Simulation summary

α-cristobalite SiO2(101) surface with 4.9 OCH3 groups per nm², reaction SiMe3(NMe2) → SiMe3* + NMe2* (opening one of the surface's Si-O bonds; SiMe3(NMe2) = (dimethylamino)trimethylsilane), 1.63 nm² cell by ωB97M-V//r2SCAN+rVV10 (remark: r2SCAN+rVV10 missed its lab check on barriers; a lower path may exist; a lower, reacted state exists) -> activation barrier relative to the adsorbed state 2.92 eV
otherwise H-saturated Si(001)(2×1), reaction Si3H8(g) → Si2H5* + SiH3* (dissociative adsorption) at neighbouring atoms of two dimers in one row (bare Si and bare Si), 2.36 nm² cell by rev-vdW-DF2//r2SCAN+rVV10 (remark: r2SCAN+rVV10 missed its lab check on barriers) -> Ea from the adsorbed state 0.15 eV, ETS − E(separated reactants) -0.42 eV, reverse barrier 2.42 eV, energetic span of the reaction path (largest rise from any state to a later one) 0.15 eV